crystal & space group & functional & remark & formation energy [eV/atom] & experiment \\
\hline
Pt4S3Se3Te2 & P3m1 & optB88-vdW & doubtful: it includes the strain energy of another functional's geometry & 0.06 & - \\
yttrium orthoaluminate (YAlO$_3$) & Imma, no. 74 & DFT-r2SCAN & - & -3.68 & YAlO3 (perovskite, Pnma): formation enthalpy -1813.4 kJ/mol (298 K) \\
ordered Ga$_{0.625}$Al$_{0.375}$Sb$_{0.375}$As$_{0.625}$ & P3m1, no. 156 & DFT (LDA) & - & -0.23 & - \\
GeSb$_2$S$_2$Te$_2$ & R3m, no. 160 & DFT (LDA) & doubtful: it includes the strain energy of another functional's geometry & -0.14 & - \\
MnCo$_2$Pd & P4mm, no. 99 & SevenNet-0 (machine-learned potential) & doubtful: it relaxed to a cell whose proportions differ from the given one's by over 8% & 0.04 & - \\
TiPt2S3Se3 & P3m1 & MACE-MPA-0 (machine-learned potential) & doubtful: it includes the strain energy of another functional's geometry & -0.57 & - \\
Co$_3$Pd$_2$Ni$_2$ & R3m, no. 160 & MACE-MPA-0 (machine-learned potential) & - & 0.08 & - \\
Sc$_2$Co$_3$Pd$_3$ & P6$_3$/mmc, no. 194 & DFT-PBE & - & -0.37 & - \\